When Au on Si's site next to N on Si's site in diamond cubic Si (Fd-3m) (charge 0, spin 1, about C3v symmetry) is calculated with PBEsol on HSE06 geometries (remark: the ground state is unsure), the net unpaired spin on all gold atoms combined is 0.33 electrons, the net unpaired spin on all nitrogen atoms combined is 0.02 electrons and the net unpaired spin on all silicon atoms combined is 1.65 electrons.

When interstitial Au in monoclinic HfO2 (P21/c) (charge +2, spin 1/2, about Ci symmetry) is calculated with PBEsol on HSE06 geometries (remark: this charge is never the stable one), the net unpaired spin on all gold atoms combined is 0.42 electrons, the net unpaired spin on all hafnium atoms combined is 0.00 electrons and the net unpaired spin on all oxygen atoms combined is 0.59 electrons.